At the DFT (LDA) level, PbSnCuSe3 in P21/m (remark: doubtful: it includes the strain energy of another functional's geometry) shows a formation energy per atom of -0.32 eV per atom.

According to DFT-r2SCAN, Ba2Pt4Sn3Bi in P-4m2, No. 115 has a formation energy per atom of -0.81 eV per atom.

At the DFT-r2SCAN level, Rb3CoH6 in Fm-3m, No. 225 shows a formation energy per atom of -0.27 eV per atom.

According to PET-OMAD-S (machine-learned potential), BaBiCuTe3 in Cmcm, No. 63 has a formation energy per atom of -0.66 eV per atom.

According to DFT-r2SCAN, CuCoSnTe4 in Imma, No. 74 has a formation energy per atom of -0.11 eV per atom.

According to SevenNet-l3i5 (machine-learned potential), PbBi2Ta2O9 in I4/mmm, No. 139 has a formation energy per atom of -2.06 eV per atom.

According to DFT-HSE06, LaCeCu2Ge2 in P-6m2, No. 187 has a formation energy per atom of -0.89 eV per atom.

According to MACE-MPA-0 (machine-learned potential), MgAlInSnO6 in R3 has a formation energy per atom of -2.31 eV per atom.

At the rev-vdW-DF2 level, SbOCl3 in C2/m shows a formation energy per atom of -0.91 eV per atom.

At the optB86b-vdW level, Rh2NiCu2Al5 in Cm, No. 8 (remark: doubtful: it includes the strain energy of another functional's geometry) shows a formation energy per atom of -0.54 eV per atom.

At the WC level, ordered AlAs0.75Sb0.25 in I212121, No. 24 shows a formation energy per atom of -0.36 eV per atom.

According to DFT-HSE06, SbBSe in R-3m (remark: doubtful: it includes the strain energy of another functional's geometry) has a formation energy per atom of 0.53 eV per atom.

At the vdW-DF3-opt2 level, V12PbAs3 in Fm-3, No. 202 shows a formation energy per atom of -0.27 eV per atom.

According to rSCAN, TaWCo4 in P-3m1, No. 164 (remark: doubtful: it includes the strain energy of another functional's geometry) has a formation energy per atom of 0.06 eV per atom.

According to DFT-PBEsol, La2NiIn4Ge2 in I4/mmm, No. 139 has a formation energy per atom of -0.51 eV per atom.

At the DFT-r2SCAN level, CuAl2S3I in Cm, No. 8 shows a formation energy per atom of -1.00 eV per atom.

At the PBEsol+D3(BJ) level, BaCuN in C2/c, No. 15 (remark: doubtful: it includes the strain energy of another functional's geometry) shows a formation energy per atom of -0.40 eV per atom.

According to DFT-PBEsol, Ni6Ga2Al in C2/m, No. 12 has a formation energy per atom of -0.33 eV per atom.

According to DFT-PBEsol, Mg6Zr3Sc5 in Amm2, No. 38 (ordered, space group Amm2, 62% unlike pairs) has a formation energy per atom of -0.05 eV per atom.

At the r2SCAN-L level, C8H10Se4 in P21 (remark: doubtful: it includes the strain energy of another functional's geometry) shows a formation energy per atom of 0.00 eV per atom.

At the SG4 level, KAgZn2F6 in P4/mmm, No. 123 (remark: doubtful: it includes the strain energy of another functional's geometry) shows a formation energy per atom of -2.03 eV per atom.

According to DFT-HSE06, PbSiP2 in I-42d (remark: doubtful: it includes the strain energy of another functional's geometry) has a formation energy per atom of -0.02 eV per atom.

According to MACE-MPA-0 (machine-learned potential), RhPt5Cu4 in P4/mmm, No. 123 has a formation energy per atom of -0.11 eV per atom.

At the optPBE-vdW level, TiGeO4 in Cm, No. 8 shows a formation energy per atom of -2.46 eV per atom.